Simulation summary

In2 Si1 Zr1 (space group No. 139) was studied in SCAN+rVV10, where its mean atomic volume equals 19.8 Å^3/atom.
Mo3 V1 (space group No. 225) was studied in r²SCAN, where its mean atomic volume equals 15.0 Å^3/atom.
Within r²SCAN+SOC, Hf1 N3 Nb1 Zr1 (space group No. 156) (-1.5% (0001) biaxial strain) is found to have a mean atomic volume of 11.3 Å^3/atom.
ZrAuIn (space group P-6m2) was studied in r²SCAN+SOC, where its mean atomic volume equals 20.3 Å^3/atom.